Relaxed structures from a DFT study of Ba on Al's site in ScAl7N8 (Cm)

They can include metastable forms and reference structures, such as a clean host or a free molecule. Learned potentials proposed many of the starting structures, and made any amorphous part.

A periodic cell (Al55BaN64Sc8, charge +2, atomic moments summing to 0.7 μB), relaxed in r2SCAN:
128
Lattice="-10.0372 -6.3218 -0.0035 10.0372 -6.3218 0.0035 0.0141 -6.3218 10.9645" pbc="T T T"
Sc -4.984 -9.495 0
Al 0.031 -9.478 0.007
N 1.973 -9.494 0.006
Al -4.962 -6.324 0.017
N -3.01 -6.319 0.014
Al 5.026 -6.316 0.016
N 6.999 -6.317 0.018
Al 0.039 -3.161 0.013
N 1.97 -3.149 0.012
Al 7.594 -7.951 0.806
Al 2.589 -11.076 0.911
Al -2.461 -10.989 0.883
Al -7.435 -7.892 0.907
Al -2.452 -7.908 0.936
Al 2.508 -7.89 0.907
N 4.378 -7.807 0.943
Al 2.527 -4.752 0.916
Al -2.457 -4.739 0.933
N -0.574 -10.974 0.982
N -0.563 -7.996 0.988
N -5.565 -7.814 0.974
N -5.575 -4.832 0.972
N 4.385 -4.838 0.952
N -0.575 -4.634 0.992
N -0.583 -1.659 0.992
N 6.782 -8.286 2.499
N -3.191 -10.796 2.564
Al -5.024 -11.009 2.686
N 2.011 -11.035 2.734
Al 0.147 -10.95 2.68
N -8.015 -7.937 2.729
Al -4.969 -7.876 2.74
Al 0.055 -7.905 2.74
Al 4.898 -7.945 2.697
N -3.061 -7.829 2.746
Al -4.99 -4.776 2.737
N -3.077 -4.807 2.74
Al 0.056 -4.73 2.739
Al 0.167 -1.687 2.682
N 1.972 -7.914 2.754
N 1.963 -4.722 2.756
N -0.611 -9.484 3.526
N -5.628 -6.325 3.539
N 4.49 -6.32 3.521
N -0.62 -3.143 3.531
Al 2.543 -12.646 3.635
Al 7.55 -9.622 3.643
Al -2.51 -9.407 3.588
Al 2.539 -6.314 3.613
N -0.019 -12.642 3.671
Al -7.425 -9.488 3.67
N -5.54 -9.461 3.677
Al 2.585 -9.483 3.677
N 4.481 -9.508 3.679
Al -2.409 -6.33 3.663
N -0.487 -6.314 3.665
Ba -2.443 -12.718 3.774
Sc 0.008 -15.793 5.478
N 2.098 -12.641 5.527
N -7.973 -9.463 5.478
Al -4.961 -9.478 5.506
N -2.994 -9.496 5.483
Sc -0.015 -9.486 5.472
N 2.052 -9.498 5.484
Al 5.06 -9.483 5.516
N 7.032 -9.46 5.487
Sc -5.01 -6.319 5.476
N -2.93 -6.315 5.475
Al 0.079 -6.317 5.505
N 2.074 -6.318 5.493
Sc 4.782 -6.318 5.55
Al 0.215 -12.64 5.628
N -3.18 -12.646 6.036
Al 2.615 -14.256 6.446
Al 7.598 -11.093 6.433
Al -7.499 -11.01 6.449
Al 2.608 -11.025 6.448
Al -2.44 -7.87 6.422
N -0.582 -14.108 6.456
N -0.586 -11.177 6.456
N 4.477 -10.964 6.478
N -5.622 -10.918 6.497
N -5.554 -7.996 6.471
Al 2.532 -7.951 6.453
N 4.41 -8.041 6.503
N -0.549 -7.8 6.462
N -0.55 -4.83 6.459
Al -2.45 -14.293 6.565
Al -2.455 -10.988 6.553
Al 0.056 -14.201 8.234
N 1.955 -14.207 8.229
Al -9.989 -11.082 8.226
N -8.091 -11.077 8.244
Al 0.051 -11.078 8.235
N 1.951 -11.072 8.232
Al -4.995 -11.031 8.247
Al 5.07 -11.041 8.24
N 6.982 -11.045 8.231
Al -4.966 -7.916 8.232
N -3.055 -7.911 8.229
Al 0.045 -7.876 8.231
N -3.087 -14.26 8.303
N -3.087 -11.022 8.301
N 1.945 -7.887 8.25
Al 5.043 -7.932 8.256
N -0.625 -12.641 9.005
N -5.643 -9.468 9.033
N 4.399 -9.493 9.05
N -0.617 -6.317 9.028
Al -2.405 -15.818 9.136
N -0.497 -15.8 9.123
Al 2.515 -15.801 9.125
Al -7.439 -12.643 9.133
N -5.524 -12.641 9.139
Al -2.504 -12.642 9.136
Al 2.593 -12.64 9.133
N 4.511 -12.641 9.135
Al 7.541 -12.636 9.115
Al -2.414 -9.464 9.128
N -0.508 -9.479 9.133
Al 2.521 -9.482 9.133
N -2.901 -15.769 10.911
Sc -9.998 -12.635 10.945
Sc -0.017 -12.638 10.947
N 2.044 -12.641 10.943
Sc -5.003 -9.477 10.949
N -2.926 -9.514 10.92
N -7.936 -12.646 10.958

A periodic cell (Al55BaN64Sc8, charge +2, atomic moments summing to 0.7 μB), relaxed in r2SCAN:
128
Lattice="-10.0372 -6.3218 -0.0035 10.0372 -6.3218 0.0035 0.0141 -6.3218 10.9645" pbc="T T T"
Al 0.041 -9.479 0.017
N 1.975 -9.499 0.014
N -7.945 -6.322 -0.003
Al -4.956 -6.322 0.014
N -3.006 -6.323 0.014
Al 5.015 -6.322 0.017
N 6.995 -6.323 0.035
Al 0.041 -3.163 0.017
N 1.976 -3.144 0.015
Al -2.439 -10.989 0.797
Al 7.597 -7.98 0.796
Al 2.601 -11.077 0.916
Al -7.436 -7.888 0.912
Al -2.452 -7.902 0.935
Al 2.51 -7.892 0.916
N 4.377 -7.81 0.947
N 4.38 -4.834 0.95
Al -2.453 -4.743 0.934
Al 2.511 -4.75 0.917
N -0.581 -10.982 1.005
N -0.566 -8.007 1.001
N -5.566 -7.81 0.978
N -5.566 -4.834 0.976
N -0.567 -4.635 1.002
N -0.583 -1.661 1.005
N -3.261 -10.647 2.489
N 6.766 -8.33 2.483
N 2.025 -11.03 2.736
Al 0.174 -10.95 2.698
Al 4.892 -7.957 2.705
N -8.013 -7.934 2.734
Al -4.989 -7.868 2.745
N -3.075 -7.834 2.744
Al -4.99 -4.777 2.744
N -3.076 -4.814 2.742
Al 4.898 -4.691 2.708
Al 0.174 -1.692 2.697
Al 0.059 -7.906 2.752
N 1.975 -7.917 2.765
Al 0.059 -4.735 2.751
N 1.974 -4.724 2.765
Ba -2.41 -12.66 3.503
N -0.615 -9.494 3.539
N -5.633 -6.322 3.549
N 4.493 -6.323 3.525
N -0.617 -3.146 3.538
Al 2.537 -12.642 3.649
Al 2.541 -6.321 3.645
N -0.005 -12.639 3.692
Al 7.549 -9.628 3.66
Al -7.443 -9.481 3.687
N -5.552 -9.454 3.683
Al 2.594 -9.484 3.69
N 4.483 -9.513 3.687
Al -2.486 -9.342 3.659
Al -2.415 -6.323 3.674
N -0.498 -6.32 3.672
Sc -0.007 -15.794 5.498
N 2.087 -12.642 5.534
Sc 5.023 -12.642 5.489
N -7.979 -9.47 5.488
Al -4.965 -9.482 5.522
N -3.001 -9.49 5.49
Sc -0.006 -9.489 5.498
N 2.059 -9.493 5.492
Al 5.071 -9.481 5.525
N 7.036 -9.472 5.491
N -2.935 -6.32 5.483
Al 0.067 -6.32 5.518
N 2.035 -6.32 5.498
Al 0.184 -12.641 5.642
Sc 4.936 -6.32 5.561
N -3.093 -12.642 5.784
Al 7.59 -11.087 6.441
Al -7.486 -11.031 6.442
Al -2.447 -7.876 6.437
Al 2.552 -7.931 6.446
Al 2.601 -14.258 6.454
Al -2.473 -14.209 6.506
N -0.575 -14.117 6.477
N -0.575 -11.166 6.478
Al -2.473 -11.075 6.504
Al 2.602 -11.026 6.454
N 4.473 -10.965 6.482
N -5.615 -10.932 6.494
N -5.564 -7.998 6.478
N 4.423 -8.031 6.497
N -0.562 -7.804 6.474
N -0.562 -4.836 6.474
Al -4.976 -14.25 8.241
Al 0.048 -14.207 8.245
N 1.952 -14.211 8.241
Al -9.989 -11.086 8.233
N -8.089 -11.081 8.244
Al 0.048 -11.077 8.245
N 1.952 -11.074 8.241
Al -4.976 -11.035 8.241
Al 5.064 -11.042 8.242
N 6.975 -11.05 8.245
Al -4.973 -7.921 8.239
N -3.062 -7.914 8.241
Al 0.049 -7.877 8.236
N 1.948 -7.883 8.248
N -3.073 -14.259 8.284
N -3.072 -11.027 8.283
N -0.618 -12.642 9.021
N -5.642 -9.477 9.036
N 4.396 -9.486 9.039
N -0.618 -6.32 9.046
Al -2.413 -15.802 9.115
N -0.503 -15.811 9.144
Al 2.517 -15.806 9.124
Al -7.429 -12.642 9.13
N -5.515 -12.643 9.14
Al -2.502 -12.643 9.122
Al 2.587 -12.643 9.137
N 4.507 -12.642 9.142
Al 7.539 -12.643 9.111
Al -2.412 -9.485 9.113
N -0.502 -9.474 9.144
Al 2.517 -9.479 9.124
N -2.924 -15.762 10.914
Sc -4.999 -9.482 10.949
N -2.924 -9.529 10.911
Sc -9.987 -12.643 10.955
Sc -0.019 -12.643 10.957
N 2.045 -12.642 10.952
Sc 5.039 -9.484 10.953

A periodic cell (Al55BaN64Sc8, charge +1), relaxed in r2SCAN with forces of up to 0.14 eV/Å left:
128
Lattice="-10.0372 -6.3218 -0.0035 10.0372 -6.3218 0.0035 0.0141 -6.3218 10.9645" pbc="T T T"
Sc -4.992 -9.497 0.003
Al 0.046 -9.479 0.022
N 1.983 -9.484 0.013
N -7.942 -6.322 0.001
Al -4.962 -6.322 0.03
N -3.012 -6.321 0.04
Al 5.044 -6.322 0.025
N 7.01 -6.322 0.014
Al 0.045 -3.164 0.023
N 1.982 -3.16 0.013
Sc -4.99 -3.147 0.004
Al 2.595 -11.067 0.923
Al -2.438 -11.023 0.888
Al -7.442 -7.898 0.92
Al 2.533 -7.888 0.929
Al 7.598 -7.942 0.896
Al 2.532 -4.756 0.928
N -0.558 -10.973 0.983
N -0.567 -8 0.999
Al -2.454 -7.916 0.953
N -5.566 -7.816 0.978
N 4.397 -7.803 0.965
N -5.565 -4.826 0.977
N 4.396 -4.841 0.963
Al -2.454 -4.727 0.953
N -0.567 -4.644 0.999
N -0.558 -1.671 0.983
N -3.171 -10.817 2.57
N 6.867 -8.145 2.579
Al 0.142 -11.002 2.703
N 2.021 -11.011 2.728
Al -9.897 -7.964 2.701
N -8.017 -7.954 2.726
Al -4.987 -7.873 2.749
Al 5.008 -7.929 2.707
Al -4.986 -4.769 2.75
Al 5.004 -4.715 2.705
Al 0.057 -7.915 2.751
N 1.966 -7.912 2.763
N -3.072 -7.843 2.762
N -3.072 -4.799 2.761
Al 0.057 -4.729 2.752
N 1.967 -4.733 2.763
N -0.61 -9.495 3.535
N -5.651 -6.321 3.541
N 4.477 -6.322 3.545
N -0.609 -3.149 3.536
N -0.097 -12.643 3.642
Al 2.492 -12.643 3.623
Al 7.542 -9.553 3.615
Al -2.495 -9.41 3.612
Al 2.546 -6.323 3.626
Al -7.434 -9.489 3.666
N -5.533 -9.472 3.681
Al 2.605 -9.477 3.669
N 4.504 -9.493 3.686
Al -2.413 -6.321 3.671
N -0.492 -6.322 3.673
Ba -2.486 -12.637 4.005
Sc -0.01 -15.789 5.478
N 2.088 -12.644 5.53
N -7.98 -9.464 5.481
Al -4.969 -9.484 5.517
N -3.001 -9.516 5.504
Sc -0.01 -9.5 5.478
N 2.057 -9.502 5.483
Al 5.07 -9.482 5.521
N 7.038 -9.453 5.508
Sc -5.021 -6.322 5.471
N -2.937 -6.322 5.485
Al 0.076 -6.322 5.51
N 2.064 -6.322 5.506
Al 0.196 -12.644 5.576
Sc 4.803 -6.323 5.586
N -3.226 -12.647 6.188
Al 2.605 -14.253 6.446
Al 7.596 -11.09 6.435
Al 2.605 -11.033 6.446
Al -2.442 -7.877 6.431
N -0.593 -14.102 6.465
N -0.594 -11.187 6.465
Al -7.505 -11.011 6.452
N 4.477 -10.968 6.482
N -5.635 -10.914 6.514
N 4.403 -8.053 6.518
N -5.56 -7.997 6.478
Al 2.532 -7.955 6.455
N -0.551 -7.81 6.465
N -0.551 -4.834 6.465
Al -2.462 -14.293 6.614
Al -2.464 -10.997 6.615
Al 0.053 -14.2 8.237
N 1.954 -14.208 8.235
Al -9.987 -11.084 8.232
Al 0.053 -11.087 8.237
N 1.954 -11.079 8.234
N 6.986 -11.051 8.241
Al 5.073 -11.045 8.244
Al -4.964 -7.921 8.24
N -3.052 -7.916 8.237
Al 0.049 -7.881 8.235
N -8.089 -11.075 8.253
Al -4.993 -11.03 8.263
N 1.948 -7.89 8.257
Al 5.045 -7.935 8.266
N -3.087 -14.281 8.362
N -3.088 -11.006 8.362
N -0.626 -12.644 9.02
N -5.64 -9.466 9.049
N -0.61 -6.322 9.03
N -0.494 -15.804 9.135
Al 2.521 -15.798 9.135
Al -7.437 -12.644 9.142
N -5.522 -12.644 9.147
Al 2.598 -12.644 9.139
N 4.515 -12.644 9.142
Al 7.548 -12.644 9.124
N -0.494 -9.484 9.135
Al 2.52 -9.49 9.135
N 4.397 -9.499 9.053
Al -2.4 -15.837 9.167
Al -2.506 -12.643 9.165
Al -2.4 -9.451 9.168
N -2.909 -15.788 10.945
N -2.907 -9.498 10.945
Sc -9.996 -12.644 10.955
Sc -0.008 -12.644 10.962
N 2.056 -12.644 10.952

A periodic cell (Al27BaN32Sc4, net moment 1 μB), relaxed in HSE06 with forces of up to 0.27 eV/Å left:
64
Lattice="-5.0116 6.3218 5.4805 5.0116 6.3218 -5.4805 -5.0257 6.3218 -5.484" pbc="T T T"
Al 0.186 11.011 -8.229
N -0.644 9.532 -7.406
Ba -2.408 12.521 -7.393
Al -2.513 9.352 -7.307
Al 0.03 6.332 -5.469
Sc 4.98 6.335 -5.471
N -3.044 9.516 -5.487
Sc -0.001 9.517 -5.466
N 2.053 9.555 -5.536
Al -4.981 15.812 -5.452
N -3.042 15.792 -5.483
N 1.99 6.324 -5.434
Al -4.995 9.488 -5.449
N -3.174 12.652 -5.119
N -0.615 7.822 -4.568
Al -2.462 7.9 -4.588
Al 2.531 8.015 -4.585
N -5.608 7.993 -4.473
N -5.609 10.933 -4.463
N -0.593 11.181 -4.486
Al -2.509 14.21 -4.46
N -5.617 14.379 -4.455
N -5.616 17.31 -4.459
Al -2.505 11.097 -4.444
N 1.695 4.28 -3.022
N 1.765 8.228 -2.937
N -2.947 4.675 -2.795
Al -0.197 4.71 -2.786
Al -4.855 7.97 -2.753
N -2.975 7.984 -2.793
Al -0.049 7.95 -2.781
Al -4.988 11.041 -2.72
Al 0.025 11.098 -2.718
Al -4.985 14.26 -2.719
N -3.094 14.266 -2.653
N -3.092 11.034 -2.646
N -0.595 6.327 -1.968
Al -2.644 6.337 -1.852
Al -7.563 9.539 -1.885
N -5.658 9.46 -1.94
N -0.652 12.647 -1.915
N -0.545 3.122 -1.803
Al -2.426 3.153 -1.819
N -4.93 6.33 -1.796
Al -2.419 9.487 -1.832
N -0.545 9.529 -1.79
Al -7.455 12.638 -1.822
N -5.542 12.655 -1.831
Al -2.53 12.652 -1.831
N -2.984 9.412 -0.054
Sc -5.052 9.45 -0.017
N -8.01 12.656 -0.018
Al -4.824 6.325 0.091
N -2.886 6.328 0.086
Sc -0.137 6.335 0.051
Al -2.457 10.972 0.786
Al -7.485 11.076 0.867
N -5.631 11.151 0.897
Al -2.441 4.714 0.982
N -5.607 7.791 0.991
Al -2.444 7.935 0.976
N -3.083 4.817 2.769
N -3.092 7.839 2.763
Al -5.002 7.867 2.756

A periodic cell (Al27BaN32Sc4, charge -1), relaxed in HSE06:
64
Lattice="-5.0116 6.3218 5.4805 5.0116 6.3218 -5.4805 -5.0257 6.3218 -5.484" pbc="T T T"
Al 0.175 10.998 -8.24
Al -2.558 9.423 -7.369
N -0.649 9.524 -7.411
Ba -2.353 12.645 -7.316
Al 0.034 6.323 -5.473
Sc 4.96 6.323 -5.474
Al -4.993 9.479 -5.456
N -3.047 9.512 -5.49
Sc -0.016 9.511 -5.481
N 2.044 9.556 -5.546
Al -4.993 15.81 -5.456
N -3.047 15.777 -5.49
N 1.989 6.323 -5.448
N -3.226 12.645 -5.049
N -0.622 7.815 -4.586
Al -2.467 7.898 -4.611
Al 2.518 8.004 -4.6
N -5.615 7.986 -4.469
N -5.617 10.911 -4.456
N -0.599 11.183 -4.498
N -5.617 14.377 -4.456
N -5.615 17.303 -4.469
Al -2.521 11.084 -4.442
Al -2.521 14.205 -4.442
N 1.736 4.386 -2.969
N 1.736 8.259 -2.969
N -2.963 4.654 -2.811
Al -0.067 4.708 -2.794
Al -0.067 7.937 -2.794
Al -4.836 7.968 -2.759
N -2.963 7.991 -2.811
Al -4.99 11.031 -2.719
Al 0.022 11.095 -2.725
Al -4.99 14.258 -2.719
N -3.095 11.022 -2.641
N -3.095 14.267 -2.641
N -0.615 6.323 -1.974
Al -2.658 6.323 -1.868
N -5.66 9.443 -1.93
Al -7.569 9.544 -1.889
N -0.654 12.644 -1.927
N -0.543 3.117 -1.8
Al -2.413 3.162 -1.827
N -4.854 6.323 -1.798
Al -2.413 9.483 -1.827
N -0.543 9.528 -1.8
Al -7.459 12.644 -1.821
N -5.543 12.644 -1.836
Al -2.533 12.644 -1.83
N -2.968 9.411 -0.066
Sc -0.172 6.323 0.045
Sc -5.027 9.456 -0.001
N -8.025 12.644 -0.02
Al -4.795 6.323 0.095
N -2.867 6.323 0.098
Al -2.494 10.963 0.881
Al -7.479 11.069 0.87
N -5.634 11.152 0.894
Al -2.444 4.699 0.986
N -5.61 7.784 0.983
Al -2.444 7.946 0.986
N -3.086 4.819 2.769
N -3.086 7.826 2.769
Al -4.99 7.872 2.755

A periodic cell (Al27BaN32Sc4, net moment 1 μB), relaxed in HSE06 with forces of up to 0.37 eV/Å left:
64
Lattice="-5.0116 6.3218 5.4805 5.0116 6.3218 -5.4805 -5.0257 6.3218 -5.484" pbc="T T T"
Al 0.156 11.002 -8.257
Al -2.548 9.43 -7.384
N -0.646 9.521 -7.423
Ba -2.403 12.644 -7.169
Al 0.036 6.323 -5.481
N 1.989 6.323 -5.461
Al -4.995 9.476 -5.472
N -3.043 9.52 -5.503
Sc -0.004 9.503 -5.5
N 2.052 9.537 -5.544
Al -4.996 15.814 -5.472
N -3.044 15.77 -5.503
N -3.243 12.645 -4.904
N -0.617 7.819 -4.591
Al -2.465 7.892 -4.617
Al 2.528 7.979 -4.593
N -5.606 7.988 -4.491
N -5.612 10.917 -4.472
N -0.593 11.186 -4.517
N -5.612 14.372 -4.472
N -5.606 17.302 -4.492
Al -2.477 10.993 -4.407
Al -2.477 14.297 -4.407
N 1.775 4.449 -2.941
N 1.775 8.197 -2.941
N -2.975 4.656 -2.817
Al -0.049 4.711 -2.81
Al -0.049 7.935 -2.809
Al -4.855 7.965 -2.777
N -2.975 7.99 -2.817
Al -5.003 11.032 -2.724
N -3.102 11.03 -2.651
Al 0.027 11.097 -2.734
Al -5.003 14.258 -2.724
N -3.102 14.259 -2.65
N -0.607 6.323 -1.986
Al -2.668 6.323 -1.898
N -5.658 9.447 -1.942
Al -7.559 9.537 -1.903
N -0.651 12.645 -1.944
N -0.537 3.123 -1.822
Al -2.411 3.169 -1.827
N -4.909 6.323 -1.811
Al -2.411 9.477 -1.828
N -0.537 9.522 -1.822
Al -7.457 12.645 -1.833
N -5.542 12.645 -1.845
Al -2.525 12.645 -1.823
N -2.96 9.431 -0.064
Sc -0.317 6.323 0.018
Sc -5.016 9.465 -0.02
N -8.016 12.645 -0.033
Sc -0.042 12.645 -0.008
Al -4.776 6.323 0.079
N -2.843 6.323 0.077
Al -2.483 10.989 0.887
Al -7.476 11.076 0.864
N -5.628 11.149 0.89
Al -2.45 4.679 0.983
N -5.605 7.781 0.963
Al -2.45 7.966 0.982
Al -4.985 7.871 2.746
N -3.085 4.811 2.758
N -3.085 7.835 2.757

A periodic cell (Al27BaN32Sc4, charge +1), relaxed in HSE06 with forces of up to 0.16 eV/Å left:
64
Lattice="-5.0116 6.3218 5.4805 5.0116 6.3218 -5.4805 -5.0257 6.3218 -5.484" pbc="T T T"
Al 0.15 11.017 -8.235
Ba -2.478 12.367 -7.504
N -0.661 9.537 -7.418
Al -2.529 9.31 -7.327
N -0.126 12.704 -7.262
N -2.994 6.346 -5.495
Al 0.025 6.336 -5.456
Sc 4.983 6.341 -5.47
N -3.035 9.52 -5.495
Sc -0.024 9.521 -5.476
N 2.032 9.535 -5.5
Al -4.986 15.81 -5.453
N -3.05 15.818 -5.46
N 1.985 6.316 -5.419
Al -4.993 9.498 -5.447
N -3.084 12.686 -5.193
Al -2.461 7.901 -4.578
Al 2.55 7.996 -4.581
N -0.596 7.832 -4.532
N -5.604 8.006 -4.475
N -5.602 10.959 -4.47
Al -2.477 11.099 -4.458
N -0.583 11.187 -4.487
Al -2.487 14.25 -4.464
N -5.618 14.364 -4.464
N -5.622 17.309 -4.464
N 1.687 4.223 -3.052
N 1.847 8.189 -2.856
Al -0.169 4.667 -2.794
N -3.001 7.946 -2.777
Al -0.02 7.947 -2.758
N -2.985 4.733 -2.746
Al -4.892 8 -2.749
N -3.089 11.05 -2.672
Al -4.986 11.06 -2.718
Al 0.028 11.104 -2.717
Al -4.993 14.265 -2.72
N -3.101 14.27 -2.66
N -0.533 6.308 -1.964
Al -2.5 6.35 -1.851
N -5.641 9.495 -1.923
Al -2.423 9.485 -1.858
N -0.655 12.645 -1.91
N -0.568 3.12 -1.79
Al -2.449 3.156 -1.798
N -0.538 9.52 -1.805
Al -7.528 9.562 -1.834
Al -7.45 12.625 -1.816
N -5.536 12.666 -1.82
Al -2.53 12.658 -1.825
N -2.966 9.395 -0.085
N -2.924 6.32 0.034
Sc -0.088 6.344 0.046
Sc -5.029 9.472 0
Al -4.865 6.35 0.103
Al -2.458 10.946 0.771
Al -7.504 11.098 0.888
N -5.652 11.162 0.918
Al -2.445 4.722 0.972
N -5.6 7.82 1.004
Al -2.451 7.917 0.954
N -3.097 7.8 2.742
N -3.08 4.801 2.76
Al -5.007 7.866 2.765

A periodic cell (Al27BaN32Sc4, charge +1), relaxed in HSE06:
64
Lattice="-5.0116 6.3218 5.4805 5.0116 6.3218 -5.4805 -5.0257 6.3218 -5.484" pbc="T T T"
Al 0.17 10.955 -8.265
N -0.648 9.525 -7.404
Ba -2.411 12.512 -7.424
Al -2.517 9.338 -7.306
Al 0.022 6.332 -5.461
Sc 4.975 6.335 -5.482
Al -4.999 9.499 -5.457
N -3.046 9.51 -5.479
Sc -0.01 9.506 -5.463
N 2.043 9.552 -5.532
Al -4.985 15.802 -5.459
N -3.047 15.8 -5.476
N 1.984 6.324 -5.433
N -3.138 12.654 -5.13
Al -2.472 7.888 -4.584
Al 2.529 8.01 -4.594
N -0.624 7.82 -4.548
N -5.609 8 -4.486
N -5.616 10.945 -4.466
N -0.593 11.174 -4.485
Al -2.508 14.222 -4.456
N -5.624 14.369 -4.458
N -5.616 17.306 -4.471
Al -2.502 11.09 -4.44
N 1.717 4.28 -3.018
N 1.793 8.221 -2.925
N -2.975 4.727 -2.762
Al -0.154 4.694 -2.79
N -3 7.927 -2.759
Al -4.874 8.031 -2.788
Al -0.02 7.964 -2.785
Al -4.995 11.054 -2.719
Al 0.019 11.095 -2.713
Al -4.99 14.251 -2.718
N -3.099 14.277 -2.654
N -3.098 11.023 -2.649
N -0.519 6.322 -1.96
Al -2.447 6.335 -1.858
N -5.661 9.473 -1.937
Al -7.563 9.555 -1.877
N -0.661 12.645 -1.92
N -0.552 3.129 -1.807
Al -2.433 3.159 -1.812
N -5.018 6.341 -1.794
Al -2.428 9.48 -1.826
N -0.552 9.517 -1.796
Al -7.46 12.638 -1.823
N -5.545 12.657 -1.824
Al -2.539 12.652 -1.834
N -2.985 9.414 -0.053
N -2.921 6.327 0.027
Sc -5.051 9.463 -0.013
N -8.017 12.656 -0.02
Sc -0.092 6.337 0.073
Al -4.838 6.329 0.158
Al -2.458 10.974 0.782
Al -7.493 11.087 0.872
N -5.641 11.153 0.914
Al -2.449 4.713 0.972
N -5.608 7.804 0.994
Al -2.451 7.933 0.965
N -3.09 4.822 2.758
N -3.099 7.832 2.752
Al -5.009 7.868 2.763

A periodic cell (Al27BaN32Sc4, charge +3, net moment 4 μB), relaxed in HSE06:
64
Lattice="-5.0116 6.3218 5.4805 5.0116 6.3218 -5.4805 -5.0257 6.3218 -5.484" pbc="T T T"
Al 0.138 10.947 -8.277
N -0.664 9.518 -7.414
Al -2.525 9.349 -7.305
Ba -2.476 12.644 -7.28
N -0.051 12.644 -7.285
Al 0.005 6.322 -5.468
Al -5.008 9.488 -5.461
N -3.056 9.508 -5.478
Sc -0.029 9.502 -5.489
N 2.027 9.528 -5.513
Al -5.008 15.799 -5.461
N -3.056 15.78 -5.478
N 1.968 6.322 -5.439
N -3.189 12.644 -4.993
Al 2.56 7.967 -4.679
N -0.633 7.821 -4.557
Al -2.487 7.876 -4.597
N -5.615 7.984 -4.488
N -5.63 10.925 -4.459
N -0.605 11.175 -4.504
N -5.63 14.362 -4.459
N -5.615 17.304 -4.488
Al -2.478 10.991 -4.406
Al -2.478 14.296 -4.406
N 1.748 4.373 -2.966
N 1.748 8.271 -2.966
N -2.998 4.721 -2.757
Al -0.149 4.694 -2.788
N -2.998 7.922 -2.757
Al -0.149 7.95 -2.788
Al -4.874 8.018 -2.796
Al -5.015 11.042 -2.713
N -3.119 11.023 -2.654
Al -0.007 11.101 -2.719
Al -5.015 14.245 -2.713
N -3.119 14.264 -2.654
N -0.524 6.322 -1.956
Al -2.484 6.322 -1.87
N -5.676 9.447 -1.933
N -0.675 12.644 -1.927
N -0.56 3.132 -1.811
Al -2.444 3.163 -1.808
Al -2.444 9.481 -1.809
N -0.56 9.512 -1.811
Al -7.537 9.616 -1.824
Al -7.469 12.644 -1.833
N -5.559 12.644 -1.83
Al -2.545 12.644 -1.831
N -2.889 6.322 0.03
N -2.985 9.437 -0.032
Sc -5.041 9.464 -0.009
N -8.008 12.644 -0.029
Sc -0.021 12.644 -0.014
Sc -0.257 6.322 0.07
Al -4.813 6.322 0.154
Al -2.452 10.999 0.802
Al -7.498 11.09 0.884
N -5.644 11.144 0.924
Al -2.465 4.688 0.98
N -5.616 7.791 0.977
Al -2.465 7.955 0.98
N -3.114 4.798 2.753
N -3.114 7.845 2.753
Al -5.018 7.865 2.762

A periodic cell (Al27BaN32Sc4, charge +2, net moment 1 μB), relaxed in HSE06:
64
Lattice="-5.0116 6.3218 5.4805 5.0116 6.3218 -5.4805 -5.0257 6.3218 -5.484" pbc="T T T"
Al 0.166 10.949 -8.267
Ba -2.42 12.637 -7.454
N -0.652 9.523 -7.412
Al -2.518 9.346 -7.302
N -0.017 12.647 -7.274
Al 0.014 6.323 -5.464
Al -4.989 9.495 -5.453
N -3.043 9.503 -5.475
Sc -0.03 9.512 -5.479
N 2.032 9.545 -5.52
Al -4.99 15.794 -5.454
N -3.045 15.788 -5.474
N 1.979 6.322 -5.431
N -3.119 12.646 -5.165
Al 2.564 7.988 -4.687
N -0.621 7.821 -4.554
Al -2.475 7.884 -4.595
N -5.608 7.987 -4.477
N -5.617 10.932 -4.459
N -0.596 11.17 -4.483
N -5.617 14.358 -4.458
N -5.607 17.303 -4.477
Al -2.501 11.083 -4.446
Al -2.502 14.209 -4.447
N 1.736 4.331 -2.992
N 1.74 8.31 -2.986
N -2.976 4.724 -2.755
Al -0.147 4.693 -2.78
N -2.978 7.921 -2.756
Al -4.849 8.019 -2.786
Al -0.143 7.95 -2.779
Al -4.994 11.044 -2.716
N -3.101 11.021 -2.652
Al 0.003 11.099 -2.714
Al -4.993 14.245 -2.716
N -3.101 14.269 -2.651
N -0.512 6.322 -1.949
N -5.663 9.448 -1.93
N -0.662 12.644 -1.914
N -0.55 3.131 -1.799
Al -2.434 3.156 -1.816
Al -2.456 6.323 -1.847
Al -2.433 9.488 -1.819
N -0.549 9.514 -1.801
Al -7.528 9.618 -1.82
Al -7.457 12.644 -1.829
N -5.547 12.645 -1.825
Al -2.539 12.645 -1.839
N -2.921 6.323 0.029
N -2.977 9.421 -0.042
Sc -5.038 9.456 0.002
N -8.001 12.645 -0.023
Sc -0.015 12.645 -0.004
Sc -0.086 6.323 0.085
Al -4.843 6.324 0.163
Al -2.446 10.978 0.791
Al -7.487 11.083 0.885
N -5.635 11.146 0.925
Al -2.446 4.713 0.968
N -5.607 7.8 0.999
Al -2.445 7.931 0.967
N -3.1 4.803 2.753
N -3.1 7.84 2.753
Al -5.009 7.867 2.767
